orthorhombic WTlKO4 (space group No. 19); r2SCAN+rVV10; volume per atom: 18 Å3/atom
NaLi2Cu2S3 (space group R-3m); r2SCAN+rVV10; volume per atom: 16 Å3/atom